DFT results

Q: What does r2SCAN+rVV10 give for CsCdAsBr₆ (space group P312)?
A: The As 4p orbital occupancy per atom is 2.4, the Br 4p orbital occupancy per atom is 5.5 and the bromine 4p band centre (filled states only, valence band top at zero) is -1.48 eV.

Task: estimate the DFT (r2SCAN) result for BiAsO3 (space group P21/c).
Answer: Bi 6s orbital occupancy per atom 1.8, bismuth 6s band centre (filled states only, valence band top at zero) -8.85 eV, Bi 6p orbital occupancy per atom 1.4, bismuth 6p band centre (filled states only, valence band top at zero) -4.08 eV, As 4s orbital occupancy per atom 1.2 and arsenic 4s band centre (filled states only, valence band top at zero) -7.14 eV

Task: estimate the r2SCAN+U result for MgCoCr₄O₈ (space group I4̄m2).
Answer: Co 3d orbital occupancy per atom 7.2, cobalt 3d band centre (filled states only, valence band top at zero) -2.86 eV, Cr 3d orbital occupancy per atom 4.1, chromium 3d band centre (filled states only, valence band top at zero) -2.20 eV, O 2p orbital occupancy per atom 5.1 and oxygen 2p band centre (filled states only, valence band top at zero) -3.73 eV

Task: estimate the DFT (r2SCAN) result for Ba6AuIn2N (space group P21/c).
Answer: In 5p orbital occupancy per atom 3.1, In 5p-band center vs. E_F (occupied states) -0.66 eV, N 2p orbital occupancy per atom 4.8 and N 2p-band center vs. E_F (occupied states) -1.94 eV

Q: What does DFT (r2SCAN) give for Mn₂CrGeSe₆ (space group R3)?
A: The Mn 3d orbital occupancy per atom is 5.3, the Mn 3d-band center vs. E_F (occupied states) is -3.59 eV, the Cr 3d orbital occupancy per atom is 4.8, the Cr 3d-band center vs. E_F (occupied states) is -2.48 eV, the Ge 4s orbital occupancy per atom is 1.7 and the Ge 4s-band center vs. E_F (occupied states) is -7.71 eV.

Q: What does DFT (r2SCAN) give for U2RhIn8 (space group P4/mmm)?
A: The U 6d orbital occupancy per atom is 3.0, the U 6d-band center vs. E_F (occupied states) is -2.58 eV, the U 5f orbital occupancy per atom is 2.9, the U 5f-band center vs. E_F (occupied states) is -0.83 eV, the Rh 4d orbital occupancy per atom is 8.4 and the Rh 4d-band center vs. E_F (occupied states) is -2.49 eV.

Task: estimate the DFT (r2SCAN) result for La2Pd6As (space group R-3m).
Answer: As 4s orbital occupancy per atom 1.5, As 4s-band center vs. E_F (occupied states) -12.18 eV, As 4p orbital occupancy per atom 3.6 and As 4p-band center vs. E_F (occupied states) -4.30 eV

Q: What does DFT (r2SCAN) give for YCu2Al5 (space group Immm)?
A: The Y 4d orbital occupancy per atom is 2.1, the Y 4d-band center vs. E_F (occupied states) is -2.56 eV, the Cu 3d orbital occupancy per atom is 9.7, the Cu 3d-band center vs. E_F (occupied states) is -4.45 eV, the Al 3p orbital occupancy per atom is 2.3 and the Al 3p-band center vs. E_F (occupied states) is -4.03 eV.

Task: estimate the DFT (r2SCAN) result for ScZnGaSn (space group Pmmm).
Answer: Ga 4p orbital occupancy per atom 2.4, Ga 4p-band center vs. E_F (occupied states) -3.56 eV, Sn 5s orbital occupancy per atom 1.4, Sn 5s-band center vs. E_F (occupied states) -7.92 eV, Sn 5p orbital occupancy per atom 3.0 and Sn 5p-band center vs. E_F (occupied states) -3.67 eV

Task: estimate the DFT (r2SCAN) result for La₂Mg₄RuPd (space group Amm2).
Answer: La 5d orbital occupancy per atom 2.6, La 5d-band center vs. E_F (occupied states) -1.85 eV, La 4f orbital occupancy per atom 0.2, La 4f-band center vs. E_F (occupied states) -1.50 eV, Ru 4d orbital occupancy per atom 7.8 and Ru 4d-band center vs. E_F (occupied states) -1.87 eV

Q: What does DFT (r2SCAN) give for In₂O(PO₄) (space group P1̄)?
A: The In 5s orbital occupancy per atom is 0.7, the indium 5s band centre (filled states only, valence band top at zero) is -4.56 eV, the In 5p orbital occupancy per atom is 0.8, the indium 5p band centre (filled states only, valence band top at zero) is -3.79 eV, the P 3p orbital occupancy per atom is 1.0 and the phosphorus 3p band centre (filled states only, valence band top at zero) is -6.14 eV.

Task: estimate the DFT (r2SCAN) result for Pb₃Nb₄O₁₃ (space group R3m).
Answer: O 2p orbital occupancy per atom 4.9 and oxygen 2p band centre (filled states only, valence band top at zero) -2.38 eV